With DFT (LDA), we obtain for Bi2Sb2Se3Te3 (P2/m) (remark: without LO-TO splitting) a maximum zone-center phonon frequency (no LO-TO splitting) of 174 1/cm.
With PET-OMat-S (machine-learned potential), we obtain for Hf10Ga6C (P-31m) (remark: without LO-TO splitting) a maximum zone-center phonon frequency (no LO-TO splitting) of 494 1/cm.
Calculations on ScCuOS (P4/nmm) with MACE-MPA-0+D3(BJ) (machine-learned potential) (remark: without LO-TO splitting) yield a maximum zone-center phonon frequency (no LO-TO splitting) of 554 1/cm.
With DFT-PBEsol, we obtain for Sr2AuN (P21/m) (remark: without LO-TO splitting) a maximum zone-center phonon frequency (no LO-TO splitting) of 392 1/cm.
Calculations on V2RhPd2 (I4/mmm) with PET-OMat-S (machine-learned potential) (remark: without LO-TO splitting) yield a maximum zone-center phonon frequency (no LO-TO splitting) of 280 1/cm.
Calculations on CoPt4 (R-3m) with DFT-PBEsol (remark: without LO-TO splitting) yield a maximum zone-center phonon frequency (no LO-TO splitting) of 266 1/cm.
With PET-MAD-S 1.6 (machine-learned potential), we obtain for RhPt2Bi4 (C2/m) (remark: without LO-TO splitting) a maximum zone-center phonon frequency (no LO-TO splitting) of 154 1/cm.
With DFT-PBEsol, we obtain for In2GeTe (I-42d) (remark: without LO-TO splitting) a maximum zone-center phonon frequency (no LO-TO splitting) of 238 1/cm.
With MACE-MPA-0 (machine-learned potential), we obtain for ScCu4P2 (R-3m) (remark: without LO-TO splitting) a maximum zone-center phonon frequency (no LO-TO splitting) of 278 1/cm.
With DFT-PBEsol, we obtain for ScVB4 (P6/mmm) (remark: without LO-TO splitting) a maximum zone-center phonon frequency (no LO-TO splitting) of 864 1/cm.
With DFT-PBEsol, we obtain for Cd2HgSeTe2 (Cm) (remark: without LO-TO splitting) a maximum zone-center phonon frequency (no LO-TO splitting) of 176 1/cm.
With PET-OMAD-S (machine-learned potential), we obtain for AgNbSe3 (Cmcm) (remark: without LO-TO splitting) a maximum zone-center phonon frequency (no LO-TO splitting) of 261 1/cm.
With SevenNet-l3i5 (machine-learned potential), we obtain for Ba2Ag3Se2S2 (I4/mmm) (remark: without LO-TO splitting) a maximum zone-center phonon frequency (no LO-TO splitting) of 333 1/cm.
With MACE-MPA-0 (machine-learned potential), we obtain for Ti5In (Amm2) (remark: without LO-TO splitting) a maximum zone-center phonon frequency (no LO-TO splitting) of 221 1/cm.
With PET-OMat-S (machine-learned potential), we obtain for Pt2AuZn3 (P4/mmm) (remark: without LO-TO splitting) a maximum zone-center phonon frequency (no LO-TO splitting) of 201 1/cm.
With PET-OMat-S (machine-learned potential), we obtain for WCoNi2 (I4/mmm) (remark: without LO-TO splitting) a maximum zone-center phonon frequency (no LO-TO splitting) of 265 1/cm.